Task: estimate the r²SCAN+rVV10 result for KTl3In2Br6 (C2/m, #12).
Answer: computed bandgap 2.16 eV

Q: What does DFT-r2SCAN give for NaLiBe2F6 (C2/c)?
A: The average Bader volume of Na is 7.8 Å^3, the average Bader volume of Li is 3.3 Å^3, the average Bader volume of Be is 1.3 Å^3 and the average Bader volume of F is 16.0 Å^3.

Q: What does r²SCAN+rVV10 give for Cs3Cd(NO3)I4 (Pnma, #62)?
A: The me* is 7.50 mₑ.

Q: What does DFT-r2SCAN give for Bi2CuSbS5 (Cmc2_1, #36)?
A: The VB1–VB2 splitting is 0.06 eV.

Q: What does DFT-r2SCAN give for Cu5O4(AsO4)2 (P-1, #2)?
A: The computed smallest direct band-gap energy Eg,dir is 0.38 eV.

Task: estimate the DFT-r2SCAN result for VCrRuSi (F-43m, #216).
Answer: Si 3p orbital occupancy per atom 2.9 and occupied Si 3p band center relative to the Fermi level -4.71 eV

Task: estimate the DFT-r2SCAN result for Zn3GeF8 (Cm, #8) (remark: elastically unstable).
Answer: calculated density 3.82 g/cm³

Q: What does DFT-r2SCAN give for NbCoZn2 (F-43m, #216)?
A: The ε1 at 633 nm is 7.9 and the ε2 at 633 nm is 29.

Task: estimate the r²SCAN+U result for Al2VO(BO3)2 (R32, #155).
Answer: me* 0.55 mₑ

Q: What does DFT-r2SCAN give for K2AuPO4 (P2_1/m, #11)?
A: The me* is 1.00 mₑ.

Q: What does r²SCAN+U+rVV10 give for Al2CrCl8 (Pca21)?
A: The net spin moment is 0.36 Bohr magnetons per atom.

Q: What does DFT-HSE06 give for ordered Sn0.8Ge0.2Se (I4, #79)?
A: The computed bandgap is 0.52 eV.

Q: What does DFT-r2SCAN give for V2Co9Pd (P4/mmm, #123)?
A: The V 3d orbital occupancy per atom is 3.9, the occupied V 3d band center relative to the Fermi level is -2.80 eV, the Co 3d orbital occupancy per atom is 7.8, the occupied Co 3d band center relative to the Fermi level is -2.70 eV, the Pd 4d orbital occupancy per atom is 9.3 and the occupied Pd 4d band center relative to the Fermi level is -3.96 eV.

Q: What does DFT-r2SCAN give for Ca3Y (P4/nmm)?
A: The nearest-neighbour Y–Y distance is 3.47 Å, the nearest-neighbour bond length d(Ca–Y) is 3.77 Å and the nearest-neighbour Ca–Ca distance is 3.88 Å.

Task: estimate the DFT-HSE06 result for Ag2AuF3 (C2/m, #12).
Answer: largest unsigned sphere-projected magnetic moment among silver sites 0.45 μB and largest unsigned sphere-projected magnetic moment among fluorine sites 0.13 μB

Q: What does DFT-r2SCAN give for CoRh5 (P2/m)?
A: The E_form is 0.02 eV atom⁻¹.

Q: What does DFT-r2SCAN give for Pd8InP2 (C2/m, #12)?
A: The E_form is -0.53 eV atom⁻¹.

Q: What does DFT-r2SCAN give for Mg2SnNb2O8 (C2/c, #15)?
A: The computed smallest direct band-gap energy Eg,dir is 2.65 eV and the bandgap calculated with spin–orbit coupling (SOC) is 2.61 eV.

Q: What does r²SCAN+U give for Li2NiRh2O6 (C2/m, #12)?
A: The Ni 3d orbital occupancy per atom is 8.2, the occupied Ni 3d band center relative to the Fermi level is -3.50 eV, the Rh 4d orbital occupancy per atom is 7.1, the occupied Rh 4d band center relative to the Fermi level is -3.20 eV, the O 2p orbital occupancy per atom is 5.0 and the occupied O 2p band center relative to the Fermi level is -3.98 eV.

Q: What does DFT-r2SCAN give for Pd3PtZn6 (P2_1/m, #11)?
A: The N(EF) including spin-orbit coupling is 0.28 per eV per atom.

Task: estimate the DFT-r2SCAN result for NiAu4Sn10 (R-3m, #166).
Answer: V/N 24.2 Å^3/atom

Q: What does r²SCAN+rVV10 shifted to the HSE06 gap give for CdSe (I4/m)?
A: The static refractive index n(0) is 2.31, the high-frequency dielectric constant is 5.34, the refractive index at 589 nm is 2.63, the birefringence in the long-wavelength limit is 0.002, the refractive-index anisotropy at 589 nm is 0.156 and the optical absorption edge at 1 μm⁻¹ (direct transitions only) is 1.79 eV.
As measured, CdSe (P63mc) has a refractive index of 2.65 (at 589 nm) and a size of the birefringence of 0.019 (single crystal, positive uniaxial). As measured, CdSe (wurtzite, P63mc) has an electronic permittivity of 6.1 (averaged).

Q: What does DFT-r2SCAN give for LaCH (C2/m)?
A: The ε1 at 633 nm is -2.5 and the ε2 at 633 nm is 6.0.

Q: What does DFT-r2SCAN give for Ba3SnGe2O8 (P-3m1, #164)?
A: The nearest-neighbour bond length d(Ge–O) is 1.72 Å, the nearest-neighbour bond length d(Sn–O) is 2.39 Å and the nearest-neighbour bond length d(Ba–O) is 2.41 Å.

Q: What does DFT-r2SCAN give for YScMg4Zn2 (P-4m2) (remark: metallic, and in good metals electrons carry most of the heat)?
A: The B/G is 1.54, the speed of longitudinal sound waves is 5.25 km s⁻¹, the shear-wave speed cs is 3.10 km s⁻¹, the mean acoustic wave velocity is 3.43 km s⁻¹, the TD is 372 K and the κ_min is 0.85 W m-1 K-1.

Task: estimate the DFT-r2SCAN result for CaLaZn4 (Immm, #71).
Answer: visible light transmission (VLT) through a 10 nm film 38 %, hyperbolic bandwidth 0.00 eV and absorptive part ε2 of the interband dielectric function averaged from 800 to 2500 nm 51

Q: What does r²SCAN+rVV10 give for Tl3SbCl6 (P2_1/c, #14)?
A: The Tl 6s orbital occupancy per atom is 1.9, the thallium 6s band centre (filled states only, valence band top at zero) is -3.91 eV, the Tl 6p orbital occupancy per atom is 0.8, the Sb 5s orbital occupancy per atom is 2.0, the antimony 5s band centre (filled states only, valence band top at zero) is -7.57 eV and the Sb 5p orbital occupancy per atom is 1.9.

Task: estimate the DFT-HSE06 result for TmPdAs (Pnma, #62) (remark: 4f levels left out).
Answer: computed bandgap 0.00 eV

Task: estimate the DFT-r2SCAN result for ScZrSn2 (P2/c, #13).
Answer: N_3d(EF) of Sc in states/(eV·Sc atom) 0.48, N_4d(EF) of Zr in states/(eV·Zr atom) 0.44, N_5s(EF) of Sn in states/(eV·Sn atom) 0.005 and N_5p(EF) of Sn in states/(eV·Sn atom) 0.11

Q: What does DFT-r2SCAN give for YbCr2Si2 (I4/mmm)?
A: The reflectivity for light of wavelength 450 nm is 42 %, the reflectivity for light of wavelength 550 nm is 49 %, the reflectivity for light of wavelength 633 nm is 49 % and the reflectivity for light of wavelength 650 nm is 49 %.

Task: estimate the r²SCAN+rVV10 result for C16H16BrNO5 (P2_1, #4).
Answer: N 2p orbital occupancy per atom 3.3, nitrogen 2p band centre (filled states only, valence band top at zero) -4.52 eV, Br 4p orbital occupancy per atom 5.0 and bromine 4p band centre (filled states only, valence band top at zero) -2.98 eV

Q: What does r²SCAN shifted to the HSE06 gap give for Ca3GaN3 (R3m, #160)?
A: The no(589 nm) is 2.47 and the RI at 589 nm (along c) is 2.22.